Mg solutes at the symmetric Σ11 (113)[11̄0] tilt boundary in fcc Cu, substitutional solute on the Cu site, 3.14 atoms nm⁻² by DFT (r2SCAN) => min. Mg-Cu interatomic distance, d_min 2.57 Å, Bader partial charge on the Mg solute 1.59 e, solute-induced expansion normal to the boundary (relative to the clean boundary) 0.13 Å